DFT results

Task: estimate the HSE result for interstitial H near the interface of SiO2 on relaxed Si0.75Ge0.25(001) (5.8 Å inside a-SiO2 from interface 2, coordinated by 1 O (q = +1) or 1 Si (q = -1)) (remark: one site in one model; its depth differs with its charge; this method missed its lab check).
Answer: E(+1/-1) − EV, with EV of Si0.75Ge0.25 0.52 eV, trap depth below the Si0.75Ge0.25 conduction band edge, +1/-1 transition 0.49 eV, (+1/-1) charge transition level above the VBM of amorphous SiO2 4.62 eV and E_CBM(a-SiO2) − ε(+1/-1) 2.85 eV